Simulation summary

Task: estimate the diffusion Monte Carlo on cohesion (with LDA's fixed nodes, against r2SCAN) result for rock salt barium sulfide in Fm-3m.
Answer: DMC correction to the cohesive energy -0.03 eV atom⁻¹